Computed values

Within r2SCAN, BaNaB5O9 (#14) is found to have a nearest-neighbour B–O distance of 1.33 Å, a nearest-neighbour Na–O distance of 2.45 Å and a nearest-neighbour Ba–O distance of 2.63 Å.
Within r2SCAN, CoTeSe2 (C2/m) is found to have a nearest-neighbour Co–Se distance of 2.38 Å and a nearest-neighbour Te–Se distance of 2.78 Å.
IrPdO4 (#10) was studied in r2SCAN, where its nearest-neighbour Ir–O distance equals 1.92 Å and its nearest-neighbour Pd–O distance equals 2.00 Å.
In3PtCa3Ge2 (#189) was studied in r2SCAN, where its nearest-neighbour In–Ge distance equals 2.83 Å, its nearest-neighbour Pt–In distance equals 2.84 Å and its nearest-neighbour Ca–Pt distance equals 3.05 Å.
InAu4 (#74) was studied in r2SCAN, where its nearest-neighbour spacing d(Au–Au) equals 2.78 Å and its nearest-neighbour Au–In distance equals 2.85 Å.
La3Cu2Ga7 (R-3m) was studied in r2SCAN, where its nearest-neighbour Cu–Ga distance equals 2.52 Å, its nearest-neighbour spacing d(Ga–Ga) equals 2.70 Å, its nearest-neighbour La–Cu distance equals 3.23 Å and its nearest-neighbour La–Ga distance equals 3.27 Å.
YNaRb2Cl6 (#14) was studied in r2SCAN+rVV10, where its nearest-neighbour Y–Cl distance equals 2.62 Å, its nearest-neighbour Na–Cl distance equals 2.72 Å and its nearest-neighbour Rb–Cl distance equals 3.28 Å.
Within r2SCAN, Au4Ag2Ca (#139) is found to have a nearest-neighbour spacing d(Ag–Ag) of 2.69 Å, a nearest-neighbour spacing d(Au–Au) of 2.82 Å and a nearest-neighbour Ca–Au distance of 3.06 Å.
Within r2SCAN, MoY2O6 (#136) is found to have a nearest-neighbour Mo–O distance of 1.92 Å and a nearest-neighbour Y–O distance of 2.23 Å.
Within r2SCAN, MnLa3C3 (#63) is found to have a nearest-neighbour Mn–C distance of 1.79 Å and a nearest-neighbour La–C distance of 2.55 Å.
Within r2SCAN, Sn4AgMg3Ba2 (#115) is found to have a nearest-neighbour Mg–Sn distance of 2.82 Å, a nearest-neighbour Ag–Sn distance of 2.90 Å and a nearest-neighbour Ba–Sn distance of 3.70 Å.
SnNb5Ge2 (#140) was studied in r2SCAN, where its nearest-neighbour spacing d(Ge–Ge) equals 2.64 Å, its nearest-neighbour Nb–Ge distance equals 2.65 Å and its nearest-neighbour Nb–Sn distance equals 2.86 Å.
YPt6Sn (P4/mmm) was studied in r2SCAN, where its nearest-neighbour spacing d(Pt–Pt) equals 2.83 Å, its nearest-neighbour Pt–Sn distance equals 2.83 Å and its nearest-neighbour Y–Pt distance equals 2.88 Å.
CsMnC3N3 (#225) was studied in r2SCAN, where its nearest-neighbour C–N distance equals 1.17 Å, its nearest-neighbour Mn–C distance equals 1.91 Å, its nearest-neighbour Mn–N distance equals 1.94 Å and its nearest-neighbour Cs–N distance equals 3.60 Å.
Sn3PdSc3 (#12) was studied in r2SCAN, where its nearest-neighbour Pd–Sn distance equals 2.61 Å and its nearest-neighbour Sc–Sn distance equals 2.90 Å.
Within r2SCAN+rVV10, antiperovskite AuRb3O (#221) is found to have a nearest-neighbour Rb–O distance of 2.73 Å and a nearest-neighbour Rb–Au distance of 3.85 Å.
Within r2SCAN, Zr3Ni3Ga8 (C2/m) is found to have a nearest-neighbour Ni–Ga distance of 2.31 Å and a nearest-neighbour Zr–Ga distance of 2.84 Å.
B4O5F2 (C2/m) was studied in r2SCAN+rVV10, where its nearest-neighbour B–F distance equals 1.35 Å and its nearest-neighbour B–O distance equals 1.35 Å.
Within r2SCAN, Tl2MnCr2Se6 (C2/m) is found to have a nearest-neighbour Mn–Se distance of 2.52 Å, a nearest-neighbour Cr–Se distance of 2.54 Å and a nearest-neighbour Tl–Se distance of 3.22 Å.
Na5KP2 (#71) was studied in r2SCAN+rVV10, where its nearest-neighbour Na–P distance equals 2.74 Å and its nearest-neighbour K–P distance equals 3.63 Å.
GaFeF5 (#12) was studied in r2SCAN+U, where its nearest-neighbour Ga–F distance equals 1.85 Å and its nearest-neighbour Fe–F distance equals 1.93 Å.
Mn5GeB2 (#140) was studied in r2SCAN, where its nearest-neighbour spacing d(B–B) equals 1.89 Å, its nearest-neighbour Mn–B distance equals 2.18 Å and its nearest-neighbour Mn–Ge distance equals 2.45 Å.
PtRhY2 (#38) was studied in r2SCAN, where its nearest-neighbour Rh–Pt distance equals 2.81 Å and its nearest-neighbour Y–Rh distance equals 2.86 Å.
Within r2SCAN+rVV10, InK2Rb3I6 (#12) is found to have a nearest-neighbour K–I distance of 3.50 Å, a nearest-neighbour In–I distance of 3.51 Å and a nearest-neighbour Rb–I distance of 3.62 Å.
La10Ge3Se7 (#12) was studied in r2SCAN+rVV10, where its nearest-neighbour La–Ge distance equals 3.02 Å and its nearest-neighbour La–Se distance equals 3.06 Å.
Within r2SCAN, Zn3Pd4Sc (#166) is found to have a nearest-neighbour Pd–Zn distance of 2.56 Å and a nearest-neighbour Sc–Pd distance of 2.72 Å.
Within r2SCAN+rVV10, InSbCl6 (#143) is found to have a nearest-neighbour In–Cl distance of 2.53 Å and a nearest-neighbour Sb–Cl distance of 2.66 Å.
Ni17MgY (#160) was studied in r2SCAN, where its nearest-neighbour spacing d(Ni–Ni) equals 2.33 Å, its nearest-neighbour Mg–Ni distance equals 2.85 Å and its nearest-neighbour Y–Ni distance equals 2.90 Å.
Within r2SCAN, Pt3Th7 (#186) is found to have a nearest-neighbour Th–Pt distance of 2.95 Å.
IrSi64 (R-3m) was studied in r2SCAN, where its nearest-neighbour spacing d(Si–Si) equals 2.32 Å and its nearest-neighbour Ir–Si distance equals 2.38 Å.
Mg3PbCl8 (#166) was studied in r2SCAN+rVV10, where its nearest-neighbour Mg–Cl distance equals 2.52 Å and its nearest-neighbour Pb–Cl distance equals 2.82 Å.
Au3NiY4 (#25) was studied in r2SCAN, where its nearest-neighbour Ni–Au distance equals 2.83 Å, its nearest-neighbour Y–Ni distance equals 2.87 Å and its nearest-neighbour Y–Au distance equals 2.94 Å.